First-principles data

Within DFT (r2SCAN), gallium-site silicon complexed with gallium-site manganese in wurtzite gallium(III) nitride (P6$_{3}$mc) (charge +1, Cs symmetry, local vibrational mode: the 6th highest of 8, in a phonon gap) (remark: its lab check passed, but had no case like this) is found to have a harmonic wavenumber of 396 cm-1 and a harmonic wavenumber (³⁰Si in place of ²⁸Si at the defect's Si) of 391 cm-1.
Within HISS, a Ge dangling bond back-bonded to three O atoms near the GeO$_{2}$/Ge(111) interface (within non-crystalline GeO$_{2}$, 5.9 Å from interface no. 2) (remark: one site in one model; the same calculation in HSE06 missed its lab check) is found to have a transition level above valence band of Ge (0/-1) of 0.80 eV.
An H atom (of a hydroxyl; nearest O at 0.987 and 1.71 Å; its O has Ga at 1.84 Å (which has 4 O), In at 2.15 Å (6 O)) at interstitial H (charge +1; as a hydroxyl; nearest metals Ga at 2.2 Å, Ga at 2.5 Å, In at 2.6 Å, Ga at 2.8 Å and Ga at 3.0 Å) in amorphous ternary oxide containing indium and gallium in a mole ratio of 1 to 5 was studied in DFT (r2SCAN) (remark: such values missed their lab check, which had only other elements; a learned potential made the glass), where its quadrupole coupling C_Q of ²H equals 0.223 MHz and its field-gradient asymmetry η equals 0.14.
Within DFT (r2SCAN), interstitial Au in MgZn3Se4 (P-43m) (an ordered alloy) is found to have a distance from the Au atom to its nearest neighbour, Se (charge +1) of 2.39 Å and a distance from the Au atom to its nearest neighbour, Zn (charge -1) of 2.69 Å.
The reaction OH* + H* → O* + H2(g) (elimination from an adsorbed fragment; the group's H leaves with the other site's H, and its O atom bonds to that site) at two neighbouring top atoms (Al-OH and Al-H) on (0001) surface of AlN, hydrogen-terminated away from the reaction site (H on 3 of every 4 surface atoms, 1.00 nm² slab cell) was studied in rev-vdW-DF2//r2SCAN+rVV10 (remark: not checked against measurements; the initial surface has a lower form; the surface rearranged as it relaxed), where its reaction energy (to the separated products) equals 0.06 eV and its reaction energy (to the adsorbed products, before desorption) equals -0.05 eV.
Intact adsorbed phenol on bare Si(100), with buckled dimers (p(2×2)) (coverage 0.85 per nm²) was studied in r2SCAN on r2SCAN+rVV10 geometries, where its shift of the vacuum level by the adsorbate (relative to the adsorbate-free surface) equals -0.50 eV.
Within r2SCAN+rVV10, an F atom (bonded to 3 Ta of the surface) of reacted HF (split into F (on Ta) and H (on Ta)) on bare Ta(110) (coverage 0.81 per nm²) (remark: other products may be lower) is found to have a shortest bond length F-Ta (to the surface) of 2.23 Å, a longest bond length F-Ta (to the surface) of 2.25 Å and a height above the adsorbate-free surface's top heavy atom of 1.4 Å.
Zirconium-site gallium complexed with zirconium-site aluminum in monoclinic zirconium dioxide (P2$_{1}$/c) (charge -1, spin 1/2, about C1 symmetry, nucleus: Ga with 4 O at 1.91 to 1.93 Å, part of the defect, 2.69 Å from the atom with the most spin) was studied in DD-PBE0 on HSE06 geometries (remark: this charge is never the stable one; the isotropic part lacks core polarization), where its isotropic ⁶⁹Ga hyperfine coupling a equals -31.5 MHz and its axial ⁶⁹Ga hyperfine coupling b (A∥ = a + 2b) equals -0.50 MHz.
Within HSE06 ΔSCF on r2SCAN+rVV10 geometries, a C atom (in C8H17FeN2; bonded to 3 H and C; C-C 1.53 Å; one of 4 alike) of the adsorbed product of the step O-H* + Fe(iPr-amd)2 → O-Fe(iPr-amd)* + HiPr-amd (iPr-amd = N,N'-diisopropylacetamidinato) on α-cristobalite SiO2(101) with 4.9 single silanols per nm² (coverage 0.61 per nm²) (remark: not checked against measurements; the product may have lower forms; less sure, as electrons probably drifted into a level that the hole pulls down) is found to have a core-level C 1s binding-energy shift (relative to C bonded to 4 H in gaseous CH4) of -0.87 eV.
Tellurium-site silicon in rhombohedral Bi$_{3}$SbTe$_{6}$ (R$\bar{3}$m) (ordered alloy, 6c site, 3 Bi neighbours at a mean 3.07 Å, most favourable growth conditions, Δμ_Si = -0.1 eV and Δμ_Te = -0.22 eV relative to the elements) was studied in r2SCAN+rVV10 with HSE06 band edges (remark: not checked against measurements), where its formation energy with Fermi level at valence band top (charge -2) equals 2.85 eV and its formation energy with Fermi level in mid gap equals 2.15 eV.
gaseous SeMe(OtBu)⁺ (doublet, cation of: (tert-butoxo)(methyl)selenium) was studied in ωB97X-D3(BJ), where its Hirshfeld charge on the Se atom equals 0.56 e, its Hirshfeld charge on the methyl ligand equals 0.20 e, its Hirshfeld charge on the tert-butoxo ligand equals 0.24 e, its Hirshfeld spin population on the Se atom equals 0.68, its Hirshfeld spin population on the methyl ligand equals 0.06 and its Hirshfeld spin population on the tert-butoxo ligand equals 0.27.
Within RPBE, cubic Ni (nickel) (Fm$\bar{3}$m) (under (111)[$\bar{1}$$\bar{1}$2] shear, all other stress components relaxed) is found to have a true shear stress (at 1.4% shear strain) of 1.01 GPa, a true shear stress (at 3.5% shear strain) of 2.63 GPa, a true shear stress (at 7% shear strain) of 5.49 GPa, a true shear stress (at 10.5% shear strain) of 8.35 GPa and a true shear stress (at 14% shear strain) of 10.9 GPa.